- Ni$_{3}$GeAs$_{5}$ [No. 31]: r²SCAN volume 16.1 A^3/atom
- lithium vanadium oxide (LiV$_{3}$O$_{6}$) [No. 2]: r²SCAN volume 9.3 A^3/atom
- IrSCl [No. 186]: r2SCAN+rVV10 volume 19.3 A^3/atom
- mercury selenide (Hg$_{2}$Se) [No. 15]: optB86b-vdW volume 27.1 A^3/atom